triclinic ReFeF7 (P-1) was studied in HSE06+D3, where its calculated least direct gap equals 2.89 eV and its density equals 5.03 g/cm³.

monoclinic B3P3N8 (C2) was studied in HSE06 hybrid DFT, where its calculated least direct gap equals 4.79 eV, its density equals 3.73 g/cm³ and its energy above competing phases equals 216 meV/atom.